First-principles data

single adsorbed manganese atom on (110)-oriented tungsten strained 1.5% in biaxial tension; RPBE (remark: the same calculation in r2SCAN+rVV10 missed its lab check on metal adatoms); adsorption energy referenced to the isolated gas-phase atom (negative if bound) -3.136 eV
the transition state of the gas-phase reaction Ru(dmpd)2 + C6H5OH → Ru(OC6H5)(dmpd) + Hdmpd, singlet path; second reactant: a molecular model of a phenolic hydroxyl; surface modeled: an oxidised carbon mask, or a resist; Hdmpd: 2,4-dimethyl-1,3-pentadiene, dmpd: 2,4-dimethylpentadienyl; ωB97X-D3(BJ); Ru-C distance (breaking bond) 2.15 Å; Mayer bond index of the breaking Ru···C bond 1.78; H-O distance (breaking bond) 1.23 Å; Mayer bond index of the breaking H···O bond 0.40; bond-forming Ru···O distance 2.11 Å; Mayer's bond order for the nascent ruthenium-oxygen bond 0.36
alpha-cristobalite SiO2 (101) surface carrying 4.9 × 10¹⁴ single silanols/cm², band of the rock of CH3 bonded to Si (mixed with the antisymmetric Si-C stretch of CH3 bonded to Si; the 3rd highest in wavenumber of 3 such; 2 modes per cell) at the reacting site before the step O-SiMe3* + Sn(NMe2)4 → O-Sn(NMe2)3* + SiMe3(NMe2) (earlier: SiMe3(NMe2) binds at O-H and loses NMe2 as HNMe2), cell area 1.6 nm²; DFT-PBEsol (remark: not checked against measurements); IR intensity per cell with the field normal to the surface 0.2 km/mol
gallium(III) phosphide, S-vacancy pair (SP–VGa), charge -1, spin 1/2, about Cs symmetry, nucleus: P with 4 Ga at 2.36 to 2.38 Å, 3.95 Å from the atom with the most spin, mean of 2 alike; PBEsol on HSE06 geometries (remark: the isotropic part lacks core polarization; in a test radical the isotropic part was over 25% off the all-electron value); isotropic ³¹P hyperfine coupling constant 17.4 MHz; dipolar ³¹P hyperfine coupling T (A∥ = A_iso + 2T) 10.2 MHz
gas-phase dissociative ionization e⁻ + VCp(OH) → VCp⁺ + OH + 2 e⁻; r2SCAN-D4//ωB97X-D3(BJ) (remark: not checked against measurements); 0 K thermochemical threshold energy 11.08 eV
clean GaAs(110), reaction PH3(g) → PH2* + H* (dissociative adsorption; PH2 goes to the In atom and H to the As atom) at two bonded surface atoms (bare In and bare As), 1.35 nm² cell; RPBE//r2SCAN+rVV10 (remark: not checked against measurements; the adsorbed state is at another site); E_ads of the unreacted molecule (negative = bound) -0.16 eV
nonpolar orthorhombic Pbcn polymorph of HfO2 at cation fractions of 6.25% Mg and 12.5% Ta, fully relaxed Hf26Ta4Mg2O64 supercell, one special quasi-random structure; DFT-r2SCAN (remark: not checked against measurements); E − E_Pca2_1 -1.6 meV per formula unit
attack of HF on Sn(CH3)(OH)2-OSn(OH)2CH3 (a cluster representing a tin-oxo resist) that breaks the Sn–O bond in water, alternative path (not the lowest found) with the incoming ligand adding to the metal first, 3 extra explicit waters, 1 M etchant; ωB97M-V/SMD//B3LYP-D4 (remark: this method missed its lab check; the metal has fewer neighbors than in many solids, so may react far more easily than its film; the metal may hold too few waters; ωB97M-V's barriers on metals are below measured ones; forms with a further bridge, which can be much lower, were left out); maximum Gibbs energy rise from the reactants or any minimum to a later transition state at 25 °C 37.7 kJ mol⁻¹
zinc blende AlN with Sr on 16.7% of the cation sites and Si on 16.7% of the cation sites, stress-free, one quasi-random Al32Sr8Si8N48 cell; r2SCAN+rVV10; mean Al charge state from Bader partitioning, positive for electron loss 2.48 e; mean Si charge state from Bader partitioning, positive for electron loss 3.10 e; mean Sr charge state from Bader partitioning, positive for electron loss 1.41 e; mean N charge state from Bader partitioning, positive for electron loss -2.40 e
Al(CH3)3I on Al-terminated D0₂₃-ZrAl3(110); rev-vdW-DF2 (remark: an adsorbate has partly split); net adsorbate charge (Bader partitioning of the electron density) -0.79 e; ΔΦ (after minus before adsorption) at one adsorbate per 1.47 nm² 0.23 eV; highest harmonic vibrational frequency of the adsorbate 3008 cm^-1
SiBr3N(CH3)2–MoSi2(110) adsorption system (tetragonal substrate, molybdenum/silicon surface termination); rev-vdW-DF2 (remark: this method missed its lab check on binding energies; an adsorbate has partly split); adsorption Gibbs free energy ΔG_ads(T, p) at T = 200 °C and p = 10 Pa, harmonic approximation -0.91 eV; adsorption Gibbs free energy ΔG_ads(T, p) at T = 300 °C and p = 10 Pa, harmonic approximation -0.64 eV; adsorption Gibbs free energy ΔG_ads(T, p) at T = 400 °C and p = 10 Pa, harmonic approximation -0.37 eV
HfSiO4 in I41/amd, La on Hf's site next to a vacancy of O, charge 0, spin 1/2, about Cs symmetry, nucleus: Hf with 7 O at 2.04 to 2.25 Å, 3.16 Å from the atom with the most spin; DFT-HSE06 (remark: this charge is never the stable one; the isotropic part lacks core polarization); isotropic hyperfine coupling constant of ¹⁷⁷Hf -4.89 MHz; dipolar ¹⁷⁷Hf hyperfine coupling constant T (A∥ = a_iso + 2T) 2.01 MHz
non-crystalline In–Ga–Zn oxide with [In]:[Ga]:[Zn] = 1:2:1, Ga atom (bonded to 4 O at 1.82 to 1.87 Å) (the lower in coupling of 2 such), defect-free quenched configuration #7; HSE06 on r2SCAN geometries (remark: such values missed their lab check; a learned potential made the glass); ⁷¹Ga quadrupole coupling constant (C_Q) 10.2 MHz
the reaction SiHBr3* → SiBr3* + H* on Si-terminated ZrSi2(021) (axes c < a < b); harmonic transition-state theory on optB88-vdW//rev-vdW-DF2 (remark: the same calculation in rev-vdW-DF2 missed its lab check on barriers); log10(kf/s⁻¹) at 200 °C 11.2; log10(kf/s⁻¹) at 300 °C 11.4; log10(kf/s⁻¹) at 400 °C 11.6; log10 of the backward rate constant in site⁻¹ s⁻¹ at 300 °C and unit coverages 0.3; base-10 logarithm of the reactive sticking coefficient at 300 °C -0.6
clean (-111) face of HfO2 in the monoclinic phase, Hf atom (in C4H12HfN2; bonded to 2 N, and to 3 O of the surface) of the adsorbed product of the step Hf(NMe2)3* → Hf(NMe2)2* + NMe2* (earlier: Hf(NMe2)4 dissociates at its bond to NMe2), 0.76 nm⁻² coverage; r2SCAN ΔSCF on r2SCAN+rVV10 geometries (remark: not checked against measurements; the product may have lower forms; less sure for a transition metal in a compound); Hf 4f7/2 core-level binding energy shift relative to hafnium bonded to 4 nitrogen atoms in gas-phase tetrakis(dimethylamido)hafnium 0.62 eV; initial-state effect on the Hf 4f7/2 BE shift, referenced to Hf with 4 N neighbours in gas-phase tetrakis(dimethylamido)hafnium 1.51 eV; final-state (screening) contribution to the Hf 4f7/2 core-level shift relative to Hf bonded to 4 N in gaseous Hf(NMe2)4 -0.89 eV
the reaction Si2Cl6* → 2 SiCl3* on Si-terminated IrSi(011) (axes b < a < c) precovered with 2.5 CH2CHCH2 per nm², 1.57 nm² cell; harmonic transition-state theory on RPBE//rev-vdW-DF2 (remark: the barrier may be too high, as the path starts above the reactants' lowest state; the barrier may be too low, as DFT didn't follow the whole path; may be too fast, as any rise to the separated fragments isn't counted; the reactant is unbound in this method, so this means little); log10(kf/s⁻¹) at 200 °C -19.6; log10(kf/s⁻¹) at 300 °C -13.6; log10(kf/s⁻¹) at 400 °C -9.4
Ge(100)-(2×1):H with one H per dimer atom, etch step (*Ge)2(*GeH)GeBr + HBr(g) → (*Ge)(*GeH)GeBr2 + *GeH (HBr breaking the Ge-Ge back bond), 1.28 nm² surface cell; r2SCAN+rVV10; bond length d_Ge–Br in the product for the bond formed in the reaction 2.36 Å; bond length d_Ge–H in the product for the bond formed in the reaction 1.54 Å
amorphous Ga-Zn-O with Ga:Zn = 2:1, O atom (bonded to 2 Ga and 1 Zn at 1.86 to 2.09 Å), defect-free quenched configuration #3; HSE06 on r2SCAN geometries (remark: such values missed their lab check; a learned potential made the glass); C_Q(¹⁷O) 5.00 MHz
aqueous [Pd(C3H3O4)(H2O)3]⁺, square planar, singlet, ligand bound by 1 carboxyl O, protonated at carboxyl O; ligand, in any protonation state: malonate; ωB97M-V/SMD//B3LYP-D4 with no outer waters; energy of the highest occupied molecular orbital -10.592 eV; LUMO level (possibly a diffuse orbital) -0.805 eV; continuum solvation free energy ΔG_solv -396.4 kJ mol⁻¹; total dipole moment (COM origin) 21.59 D
monoclinic arsenic tritelluride, substitutional Ba on the As site (BaAs), Wyckoff 4i, first shell of 3 Te, mean neighbour distance 2.67 Å, at the chemical-potential limit most favourable to the defect (Ba: -4.29 eV, As: 0 eV, zero = pure element); r2SCAN+rVV10 with HSE06 band edges (remark: a lower state may be missing; not checked against measurements); charge-state -1 formation energy (EF at the VB maximum) 1.54 eV; formation energy with the Fermi level at midgap 1.16 eV
TiO2(001) (anatase, hydroxylated, terminal OH at 4.7 nm⁻²), S atom (bonded to H and C, and to Ti of the surface) of intact adsorbed MeSH, 0.78 nm⁻² coverage; PBEsol ΔSCF on r2SCAN+rVV10 geometries (remark: its lab check passed, but had no case like this; the real surface's full reconstruction is left out); binding energy Eb of the sulfur 2p3/2 level with respect to the vacuum level of the surface without adsorbates (calibrated to one measured line) 169.19 eV
gaseous Mo(NtBu)2Cl2, name: bis(tert-butylimido)dichloromolybdenum; G0W0@ωB97X-D3(BJ)//ωB97X-D3(BJ) (remark: not checked against measurements); electron binding energy of occupied level 7, numbered downward from the highest with degenerate levels taken together 12.0 eV; electron binding energy of occupied level 8, numbered downward from the highest with degenerate levels taken together 12.1 eV; electron binding energy of occupied level 9, numbered downward from the highest with degenerate levels taken together 12.4 eV; electron binding energy of occupied level 10, numbered downward from the highest with degenerate levels taken together 12.8 eV; electron binding energy of occupied level 11, numbered downward from the highest with degenerate levels taken together 12.9 eV; electron binding energy of occupied level 12, numbered downward from the highest with degenerate levels taken together 13.4 eV
amorphous In-Ga-O with In:Ga = 2:1, O atom (bonded to 1 In and 2 Ga; to 2 In and 2 Ga without the defect; 3.35 Å from the defect) at an O vacancy with one H 2.6 Å away (charge -1; as H on metal; the missing O was bonded to 3 In and 1 Ga; the metals nearest to the vacant site are In at 1.7 Å, Ga at 2.2 Å, In at 2.2 Å, Ga at 2.5 Å and Ga at 3.5 Å); DFT-r2SCAN (remark: not checked against measurements; a learned potential made the glass; metals trap two of the electrons, and in HSE06 such forms are almost never as stable as charge +1; without the cell's charged background, about 0.2 eV higher per unit of positive charge; with the core hole its sign may differ); initial-state O 1s core-level shift (CLS) from the mean O binding energy in the defect-free film 0.03 eV; change in the atom's initial-state O 1s binding energy on introducing the defect -0.46 eV
N ingress at the Al-terminated (110) face of Al3Ti, from the most stable adsorbed state of N to its most stable absorbed state at depth ≤ 2.15 Å, at 1.4 atoms/nm²; BEEF-vdW + harmonic transition-state theory on rescaled rev-vdW-DF2 geometries and vibrations (remark: not checked against measurements); log10 of the rate coefficient in 1/s at 200 °C 1.0; log10 of the rate coefficient in 1/s at 300 °C 3.1; log10 of the rate coefficient in 1/s at 400 °C 4.6